Computed values

According to HSE06@PBE, trigonal Cd2SeTe [P3m1, No. 156] has a theoretical electronic band gap of 0.86 eV.